DFT results

amorphous gallium zinc oxide with an atomic Ga:Zn ratio of 5:1, H atom (neighbours Ga at 1.56 Å (which has 3 O), Zn at 2.17 Å (4 O); nearest O at 2.45 and 2.63 Å) at an O vacancy holding one H (charge +1; as H on metal; the missing O was bonded to 2 Ga and 1 Zn; nearest metals Ga at 1.7 Å, Zn at 2.0 Å, Ga at 2.5 Å, Ga at 2.8 Å and Ga at 3.2 Å) | HSE06 on r2SCAN geometries (remark: such values missed their lab check, which had only other elements; a learned potential made the glass) | quadrupole coupling C_Q of ²H: 0.079 MHz | field-gradient asymmetry η: 0.19